Computed values

monoclinic RbZnI3 (space group C2/m, no. 12), (0 0 1) face, t_film = 5.8 Å; HSEsol; CBM depth below vacuum 2.02 eV